Calculated properties

## Sc2InAlN4 in Pm
PBEsol results
calculated smallest direct gap: 2.107 eV

## rhombohedral Cs₃TeO₃F₃ in R3
MS0 results
calculated smallest direct gap: 3.375 eV